Computed values

1. AlCl3/h-BN (freestanding monolayer), not dissociated, surface concentration 0.74E14 cm-2: ωB97M-V//r2SCAN+rVV10 (remark: not checked against measurements) adsorption energy referenced to half a gas-phase Al2Cl6 molecule -0.22 eV
2. surface-bound atomic oxygen on platinum (111), oxygen in the energetically favored site, area density 2.1 nm⁻²: RPBE on rescaled rev-vdW-DF2 geometries (remark: the same calculation in rev-vdW-DF2 missed its lab check on pure metals) energy change on adsorbing one oxygen atom from gaseous H2O, leaving H2 in the gas phase (negative if energy is released) 1.43 eV
3. AlMe2Cl adsorbed on GaN(0001), with H on three in four of the top Ga atoms, not dissociated, surface concentration 0.95E14 cm-2: ωB97M-V//r2SCAN+rVV10 (remark: not checked against measurements; the slab has an unscreened polarization field; a bond of the surface opens) adsorption energy relative to half a free dimethylaluminum chloride molecule, [AlMe2Cl]2 -1.22 eV
4. AlCl3 adsorbed on α-cristobalite SiO2(101) with 4.9 F per nm², not dissociated, surface concentration 0.61E14 cm-2: RPBE-D3//r2SCAN+rVV10 (remark: not checked against measurements) adsorption energy referenced to half a gas-phase Al2Cl6 molecule 0.08 eV
5. Al(CH3)3 adsorbed on Si(100)-(2×1) with each dimer atom bonded to a single H, not dissociated, surface concentration 0.85E14 cm-2: ωB97M-V//r2SCAN+rVV10 (remark: not checked against measurements) binding energy relative to ½ Al2Me6(g) (negative = more stable than the free dimer) -0.10 eV
6. clean AlN(0001)-(2×2) with Al adatoms, reaction GaCH3(g) → GaCH3* (adsorption of a growth species), slab model with a 1.00 nm² lateral cell: RPBE//r2SCAN+rVV10 (remark: not checked against measurements; includes a rearrangement of the surface) Ead (< 0 for a bound adsorbate) -2.08 eV
7. Cl adsorbed on Al/Ir-terminated IrAl(110), chlorine in the energetically favored site, area density 2.0 nm⁻²: BEEF-vdW on rescaled rev-vdW-DF2 geometries (remark: the same calculation in rev-vdW-DF2 missed its lab check on pure metals) adsorption energy (Cl taken from gaseous HCl minus ½ H2, negative if exothermic) -0.81 eV
8. AlMe3 adsorbed on Cu(100), with half a layer of Cl in fourfold hollows (c(2×2)), coverage 0.99 per nm², intact: rev-vdW-DF2 (remark: not checked against measurements) binding energy relative to ½ Al2Me6(g) (negative = more stable than the free dimer) -0.02 eV
9. AlMe3 adsorbed on bare anatase TiO2(001), not dissociated, surface concentration 0.78E14 cm-2: rev-vdW-DF2//r2SCAN+rVV10 (remark: not checked against measurements; the real surface's reconstruction is left out; at best metastable, as a reacted form is lower in r2SCAN+rVV10; a bond of the surface opens) binding energy relative to ½ Al2Me6(g) (negative = more stable than the free dimer) -1.68 eV
10. surface-bound atomic oxygen on rhodium (110), oxygen in the energetically favored site, area density 1.6 nm⁻²: r2SCAN+rVV10 on rescaled rev-vdW-DF2 geometries (remark: the same calculation in rev-vdW-DF2 missed its lab check on pure metals) energy change on adsorbing one oxygen atom from gaseous H2O, leaving H2 in the gas phase (negative if energy is released) 0.14 eV
11. atomic C on the Si-terminated C54-TiSi2(111) surface, axes a < b < c, 1.5 C atoms/nm², most stable site: r2SCAN+rVV10 on rescaled rev-vdW-DF2 geometries (remark: the same calculation in rev-vdW-DF2 missed its lab check on pure metals; the clean surface is partly reconstructed; a host atom moved far off its site) ΔE_ads(C) vs. CH4(g) − 2 H2(g) (< 0 exothermic) 1.78 eV
12. surface-bound atomic chlorine on ruthenium (0001), chlorine in the energetically favored site, area density 1.7 nm⁻²: r2SCAN+rVV10 on rescaled rev-vdW-DF2 geometries (remark: the same calculation in rev-vdW-DF2 missed its lab check on pure metals) adsorption energy (Cl taken from gaseous HCl minus ½ H2, negative if exothermic) -1.79 eV
13. atomic P on the Al-terminated θ-CuAl2(001) surface, 1.4 P atoms/nm², most stable site: RPBE on rescaled rev-vdW-DF2 geometries (remark: the same calculation in rev-vdW-DF2 missed its lab check on pure metals) adsorption energy for PH3(g) + * → P* + 3/2 H2(g) (negative if exothermic) -1.14 eV
14. one He atom on free-standing graphene with a six-atom hole (one ring) whose 6 rim atoms each carry one H: HSE06-D3(BJ) on r2SCAN+rVV10 geometries (remark: r2SCAN+rVV10 missed its lab check on the few such cases measured) physisorption energy (negative if bound) -0.025 eV
15. clean GaAs(110) surface, reaction As2(g) → As2* (adsorption of a growth species), slab model with a 1.35 nm² lateral cell: rev-vdW-DF2//r2SCAN+rVV10 (remark: not checked against measurements) Ead (< 0 for a bound adsorbate) -1.19 eV
16. AlCl3 adsorbed on fluorinated monoclinic HfO2(-111), with 18.3 F per nm², coverage 0.76 per nm², intact: RPBE-D3//r2SCAN+rVV10 (remark: not checked against measurements; the surface is metastable, as it has a lower form; a bond of the surface opens) adsorption energy referenced to half a gas-phase Al2Cl6 molecule -0.65 eV
17. C adsorbed on Al/Sc-terminated Al3Sc(111), carbon in the energetically favored site, area density 1.1 nm⁻²: rev-vdW-DF2 (remark: this method missed its lab check on pure metals) ΔE_ads(C) vs. CH4(g) − 2 H2(g) (< 0 exothermic) 1.86 eV
18. one Ar atom on free-standing monolayer h-BN with a triangular nine-atom hole (six B and three N) whose 9 rim atoms each carry one H: RPBE-D3(0) on r2SCAN+rVV10 geometries (remark: r2SCAN+rVV10 missed its lab check on the few such cases measured) physisorption energy (negative if bound) -0.132 eV
19. one molecule of CO on freestanding holey graphene with one carbon hexagon removed and the 6 C atoms bordering the hole exchanged for O: rev-vdW-DF2 on r2SCAN+rVV10 geometries (remark: r2SCAN+rVV10 missed its lab check on the few such cases measured) physisorption energy (negative if bound) -0.142 eV
20. AlMe2Cl adsorbed on bare WC(0001), ending in W, not dissociated, surface concentration 1.14E14 cm-2: r2SCAN+rVV10 (remark: this method missed its lab check; at best metastable, as a reacted form is lower in r2SCAN+rVV10) adsorption energy relative to half a free dimethylaluminum chloride molecule, [AlMe2Cl]2 -1.63 eV
21. clean GaSb(110) surface, reaction GaCH3(g) → GaCH3* (adsorption of a growth species), slab model with a 1.58 nm² lateral cell: RPBE//r2SCAN+rVV10 (remark: not checked against measurements) Ead (< 0 for a bound adsorbate) -1.13 eV
22. AlMe3 adsorbed on bare α-Al2O3(1-102), not dissociated, surface concentration 0.82E14 cm-2: ωB97M-V//r2SCAN+rVV10 (remark: not checked against measurements) binding energy relative to ½ Al2Me6(g) (negative = more stable than the free dimer) -2.16 eV
23. surface-bound atomic nitrogen on iridium (100), nitrogen in the energetically favored site, area density 1.7 nm⁻²: r2SCAN+rVV10 on rescaled rev-vdW-DF2 geometries (remark: the same calculation in rev-vdW-DF2 missed its lab check on pure metals; the real surface reconstructs, unlike this one) adsorption energy for NH3(g) + * → N* + 3/2 H2(g) (negative if exothermic) 0.73 eV
24. clean beta-phase Ga2O3(010) substrate after AlCl3 adsorption, not dissociated, surface concentration 0.73E14 cm-2: ωB97M-V//r2SCAN+rVV10 (remark: not checked against measurements; the surface is metastable, as it has a lower form; at best metastable, as a reacted form is lower in r2SCAN+rVV10) adsorption energy referenced to half a gas-phase Al2Cl6 molecule -3.01 eV